compound & symmetry & case & method & result \\
\hline
Sb4S3Te3 & C2/m & (100) biaxial strain, ε = +1.5% & MACE-MPA-0+D3(BJ) (machine-learned potential) & energy relative to the unstrained structure 2.265 meV/atom; ⟨σ_∥⟩ (tension positive) 0.837 GPa \\
ZnCu2O4 & I41/a & +1% biaxial strain in (110), no Poisson relaxation & DFT (PBEsol) & energy relative to the unstrained structure 2.384 meV/atom; ⟨σ_∥⟩ (tension positive) 3.625 GPa \\
WSeTe & - & sheet, +3% biaxial strain in its plane & MS2 & energy relative to the unstrained structure 22.93 meV/atom; average in-plane stress (tensile positive) 3.543 N/m \\
VNbWSi6 & P2 & -1.6% [001] uniaxial strain & SevenNet-l3i5 (machine-learned potential) & energy relative to the unstrained structure 2.129 meV/atom; stress along the uniaxial loading direction (positive for tension) -3.131 GPa \\